Simulation summary

Calculations on V₅Zn [Cmmm, no. 65] with PET-MAD-S 1.6 (machine-learned potential) yield a lowest zone-centre optic mode frequency (negative when imaginary) of 109.1 cm⁻¹. With PBEsol, we obtain for Zn₄SeS₃F₄ [P1, no. 1] a lowest zone-centre optic mode frequency (negative when imaginary) of 34.11 cm⁻¹, a mean clamped-ion dielectric constant of 3.607 and a long-wavelength index of refraction (isotropic average) of 1.899.